Compound; System; Method; Remark; Infrared intensity (per cell, summed over both in-plane directions) [km/mol]
hydroxylated (101) face of α-cristobalite SiO2 with 4.9 OH nm⁻² present as single silanols; "band of the symmetric Si-Cl stretch of Cl bonded to Si (mixed with the skeletal bend at Si bonded to C, two Cl and O; one mode per cell) at the reacting site after the step O-H* + Si(nPr)Cl3 → O-Si(nPr)Cl2* + HCl, simulation cell of 1.6 nm²"; DFT-PBEsol; "not checked against measurements; the product may have lower forms; less sure, as it couples to atoms that were held; rough, from few k-points"; 100